Computed values

With DFT (PBEsol), we obtain for indium on the silicon site (next to 3 Ge, 5 Mo and 2 Si) in Mo2GeSi3 (space group Amm2) (8.33% In) a lattice constant a of 4.581 Å, a cell length b of 4.583 Å, a c-axis length of 8.030 Å, an average nearest-neighbor distance at the 10-coordinate dopant site of 2.722 Å and a change in cell volume per atom of 2.733 %.